Formula & Space group & System & Method & Remark & Electron affinity [eV] & experiment \\
\hline
NaLaTiO4 & P4/nmm & (100) surface, 7.5 Å film & r2SCAN+D3(BJ) & - & 1.80 & - \\
(001)-oriented K₄InBr₅ surface & I4/m, No. 87 & 13.1 Å thick film & r2SCAN meta-GGA & - & 1.21 & - \\
(110)-oriented Sr₂CaBN₃ surface & P4/mmm, No. 123 & 10.4 Å thick film & HSE06 hybrid DFT & - & 1.33 & - \\
(100)-oriented ordered CdS₀.₈Se₀.₂ surface & I-4, No. 82 & 18.6 Å thick film & DFT-LDA & - & 5.27 & - \\
(100)-oriented RbTl₂F₇ surface & Cmmm, No. 65 & 10.3 Å thick film & N12 & - & 6.21 & - \\
Hf₃PtS₈ & P2/m, No. 10 & nanosheet, N = 2 layers & optB88-vdW & - & 5.38 & - \\
(11-20)-oriented ordered BaS₀.₂₅Se₀.₇₅ surface & R-3m, No. 166 & 11.5 Å thick film & HSE06 hybrid DFT & - & 1.86 & - \\
(001)-oriented LiCrGe₂O₆ surface & C2/c, No. 15 & 5.1 Å thick film & r2SCAN meta-GGA & - & 4.76 & - \\
(100)-oriented BaAl₂Te₄ surface & P4/nbm, No. 125 & 12.7 Å thick film & HSE06 hybrid DFT & - & 3.35 & - \\
(0001)-oriented tellurium-I surface & - & 11.9 Å thick film & BLYP & - & 4.63 & Te (hexagonal, P3121): electron affinity = 4.44 eV \\
SnZrBr6 & R-3 & (11-20) surface, 6.8 Å film & r2SCAN+D3(BJ)-ATM & - & 4.03 & - \\
Cs3H2F & I4/mmm & (100) surface, 8.7 Å film & HSE06 hybrid DFT & - & 0.72 & - \\
(010)-oriented CaYO₂Cl surface & C2/m, No. 12 & 5.9 Å thick film & r2SCAN meta-GGA & - & 1.24 & - \\
(100)-oriented orthorhombic AIS surface & - & 14.0 Å thick film & r2SCAN+D4 & - & 4.81 & - \\
Cu₂MoSe₄ & I-42m, No. 121 & nanosheet, N = 4 layers & r2SCAN meta-GGA & - & 4.39 & - \\
(010)-oriented Bi₂Te₂Se surface & P2₁/m, No. 11 & 10.8 Å thick film & HSE06 hybrid DFT & doubtful: the cell's symmetry or starting geometry may have kept it from a lower structure & 4.76 & - \\
HfP2O6F2 & P-3m1 & sheet, 1 layer & rVV10 & - & 3.28 & - \\
(100)-oriented RbLiZnO₂ surface & C2/m, No. 12 & 14.3 Å thick film & DFT (PBEsol) & - & 1.19 & - \\
(010)-oriented InAl₂P₃ surface & Cc, No. 9 & 17.8 Å thick film & HSE06 hybrid DFT & - & 4.04 & - \\
ZrS2 & - & (001) film, about 13 Å thick, with O for the outermost S & HSE06 hybrid DFT & - & 4.46 & - \\
(010)-oriented AuAlS₂ surface & P2/c, No. 13 & 7.1 Å thick film & mTASK & - & 2.85 & - \\
CsNaPo & P4/nmm & (100) surface, 5.4 Å film & DFT (PBEsol) & - & 1.53 & - \\
ZrSn₄S₁₀ & - & nanosheet & optB88-vdW & - & 5.95 & - \\
(11-20)-oriented RbCaCO₃F surface & P-6m2, No. 187 & 10.2 Å thick film & GAM & - & 1.49 & - \\